Calculations on La6Co3Ag (space group P21/m) with r²SCAN yield an occupation n_4d per Ag atom of 9.8 and a band center ε_4d − E_F of occupied Ag states of -5.18 eV.
With r2SCAN+rVV10 shifted to the HSE06 gap, we obtain for RaSbO2At (space group Cmcm) a long-wavelength refractive index of 2.13, an electronic part of the relative permittivity (ε_el) of 4.52, a real part of the complex refractive index at 589 nm of 2.20, a zero-frequency electronic birefringence Δn(0) of 0.078, a Δn at 589 nm of 0.083 and a V-number of 20.